compound & symmetry & functional & average volume per atom [Å^3/atom] \\
\hline
Ge2 Ta1 V2 W1 & P4mm & MACE-MPA-0 (machine-learned potential) & 14.7 \\
Al4PAs3 & Pm & PET-OMAD-S (machine-learned potential) & 22.3 \\